Formula & Space group & Case & Functional & Remark & Result \\
\hline
Cd2SeTe & R-3m & - & PBE & - & electronic density of states near the Fermi level (within about 0.2 eV) 0.302 states/eV per atom; average Fermi velocity 4.250 10⁵ m/s \\
Ga3Al2N4As & R3m & - & LDA & doubtful & electronic density of states near the Fermi level (within about 0.2 eV) 0.109 states/eV per atom \\
vanadium molybdenum chloride VMoCl6 & P-31m & +2% biaxial strain parallel to (10-10) & rVV10 & - & electronic density of states near the Fermi level (within about 0.2 eV) 0.577 states/eV per atom; spin polarisation in the vicinity of the Fermi level 74.66 %; maximum site-projected spin moment 1.550 Bohr magnetons; E(ε) − E(0) 3.249 meV/atom; ⟨σ_∥⟩ (tension positive) 0.990 GPa \\
InH2F & P4/mmm & +1.5% axial strain in the [001] direction & r2SCAN & - & electronic density of states near the Fermi level (within about 0.2 eV) 0.058 states/eV per atom; E(ε) − E(0) 2.216 meV/atom; uniaxial stress (+ tensile, − compressive) 3.368 GPa \\
MgCuPCl & R3m & - & PBE & - & electronic density of states near the Fermi level (within about 0.2 eV) 0.265 states/eV per atom; average Fermi velocity 6.211 10⁵ m/s \\
Sb2GaP2As & P3m1 & - & PBEsol & doubtful: it relaxed to a cell whose proportions differ from the given one's by over 8% & electronic density of states near the Fermi level (within about 0.2 eV) 0.235 states/eV per atom \\
Fe3Pt2 intermetallic & I4/mmm & - & TPSS & - & electronic density of states near the Fermi level (within about 0.2 eV) 0.822 states/eV per atom; spin polarisation in the vicinity of the Fermi level -21.63 %; maximum site-projected spin moment 2.759 Bohr magnetons \\
L12 Ni3Pt & Pm-3m & - & LDA & - & electronic density of states near the Fermi level (within about 0.2 eV) 1.762 states/eV per atom; average Fermi velocity 2.407 10⁵ m/s; spin polarisation in the vicinity of the Fermi level -46.94 %; maximum site-projected spin moment 0.531 Bohr magnetons \\